Simulation summary

Ga-on-Hf substitutional defect near the amorphous HfO2/amorphous In3GaZn2O8 heterointerface, within a-In3GaZn2O8, 0.1 Å beyond interface 1, first shell of 6 O by HISS (remark: one site in one model; shallow levels aren't counted) => stable charge with the Fermi level at the VBM of amorphous In3GaZn2O8 1 e, stable charge with the Fermi level at the CBM of amorphous In3GaZn2O8 -1 e